Simulation summary

compound, space group, system, method, volume [Å³ per atom]
MgBe2HgTe4, P-42m, -, r²SCAN+D3(BJ), 27.7
TiMoGe2Si2, Amm2, -, AM05, 14.3
Ca3SiS, Imma, -, HSE06, 28.5
BaFe2C2, I4/mmm, ε_biax = +3% in the (001) plane, LDA, 13.8
AgGaSe2O8, C2/m, -1% biaxial strain in the (001) plane, r²SCAN+D3(BJ)-ATM, 12.9
Zr2NiP, Amm2, -, GGA-PBEsol, 16.3
Sr6AsN, C2/m, -1% [100] uniaxial strain, r²SCAN+D3(BJ)-ATM, 39.2
Rb2AuBr, Cmcm, -, CAM-B3LYP, 41.5